We ran DD-r²SCANH on the neutral Fe vacancy (V_Fe) in lithium thallium iron fluoride LiTl₂FeF₆ [Fm3̄m] (40-atom cell) and found that its computed largest gap near EF is 2.633 eV, its computed HOMO-LUMO gap is 2.633 eV, its total magnetic moment per cell is 14 Bohr magnetons and its largest on-site spin moment is 4.331 Bohr magnetons. We ran HSE06 on a Pb dopant on an In site (Pb_In) (next to 1 P and 3 S) in In₅P₃S₃ [Pm] (1 in 15) (remark: doubtful: a hybrid seldom loses a moment, so this one has probably kept a false state from its start) and found that its computed largest gap near EF is 0.991 eV, its computed HOMO-LUMO gap is 0.000 eV, its total magnetic moment per cell is 0.000 Bohr magnetons and its largest on-site spin moment is 0.000 Bohr magnetons.